Calculated properties

With r²SCAN, we obtain for La3ScO6 (R3) a formation energy of -3.7 eV per atom. With PET-MAD-S 1.6 (machine-learned potential), we obtain for GaInSc6N8 (C2) a formation energy of -1.7 eV per atom. With GGA-PBEsol, we obtain for Ta2Zr4Si5 (C2/m) a formation energy of -0.4 eV per atom. With DFT-LDA, we obtain for VSe (Pnma) (remark: doubtful: it includes the strain energy of another functional's geometry) a formation energy of -0.6 eV per atom. With r²SCAN, we obtain for Zr2Hf3N4 (C2/m) a formation energy of -1.7 eV per atom. With AM05, we obtain for SnGa2AuSr (Imm2) (remark: doubtful: it includes the strain energy of another functional's geometry) a formation energy of -0.5 eV per atom. With r²SCAN, we obtain for Pt7Ti (I4/mmm) a formation energy of -0.5 eV per atom. With GGA-PBEsol, we obtain for Zn4Au5Ge (P4/mmm) a formation energy of -0.2 eV per atom. Calculations on Al2Ga5In3As2Sb8 (Pm) with r²SCAN yield a formation energy of -0.2 eV per atom. Calculations on Zr6Ru2PtSi6 (Immm) with vdW-DF2 (remark: doubtful: it includes the strain energy of another functional's geometry) yield a formation energy of -0.6 eV per atom. Calculations on AlHf4C2Te (P-6m2) with HSE (remark: doubtful: it includes the strain energy of another functional's geometry) yield a formation energy of -0.8 eV per atom. With GGA-PBEsol, we obtain for RuBaO3 (Imma) a formation energy of -1.9 eV per atom. Calculations on YLaSbO2 (I4mm) with r²SCAN yield a formation energy of -3.0 eV per atom. With SG4, we obtain for Al3Ga3P2As4 (Pmm2) (remark: doubtful: it includes the strain energy of another functional's geometry) a formation energy of -0.3 eV per atom. With GGA-PBEsol, we obtain for Pb3ZnSe4 (Pm-3m) a formation energy of -0.4 eV per atom. Calculations on CuCeOTe (P4/nmm) with MACE-MPA-0 (machine-learned potential) yield a formation energy of -1.9 eV per atom.